First-principles data

Formula  Space group  Theory  Result
C4H6N2O3  P212121  r2SCAN+rVV10  electron effective mass along b 5.7 m0; electron effective mass along a 8.0 m0; electron effective mass me* along the c direction 33 m0
DyK2PmS4  P2/m, no. 10  r2SCAN+rVV10  electron effective mass along b 0.51 m0; effective mass of electrons at an angle of 2° to the crystallographic a axis 0.54 m0; electron effective mass at 2° from the normal to the ab plane 0.77 m0
Lu2MnO2Se2  P-4m2, no. 115  r2SCAN  me* (∥ ab) 1.3 m0; electron effective mass me* along the c direction 6.2 m0
Cr2FeNaO8  C2/m, no. 12  r2SCAN+U  electron effective mass along b 1.2 m0; effective electron mass at 6° to the a* axis 12 m0
O4PdPu  P21/c, no. 14  r2SCAN  electron effective mass me* along the c direction 1.9 m0; electron effective mass along b 2.8 m0; electron effective mass perpendicular to the bc plane 42 m0
C16H14N4OS  P-1, no. 2  r2SCAN+rVV10  electron mass 20° off the [110] direction 8.1 m0; electron mass 3° off the [1−10] direction 18 m0
C5H5N5  P21/c, no. 14  r2SCAN+rVV10  effective mass of electrons at an angle of 9° to the crystallographic a axis 1.9 m0; electron effective mass along b 5.1 m0; electron effective mass at 9° from the normal to the ab plane 8.0 m0
Cl6NbO4Pr3  P63/m, no. 176  r2SCAN  me* (∥ ab) 17 m0; electron effective mass me* along the c direction 0.56 m0
Cl8Co2RbSc  C2/m, no. 12  r2SCAN+U+rVV10  electron effective mass along b 12 m0; effective mass of electrons at an angle of 4° to the crystallographic a axis 25 m0
Cl6KPu  C2/m, no. 12  r2SCAN+rVV10  electron effective mass along a 5.2 m0; electron effective mass along b 6.5 m0
CoGa2La3O9  P-3m1, no. 164  r2SCAN+U  me* (∥ ab) 0.90 m0; electron effective mass me* along the c direction 1.2 m0
iridium(III) sulfide  R-3c, no. 167  r2SCAN  me* (∥ ab) 2.0 m0; electron effective mass me* along the c direction 0.83 m0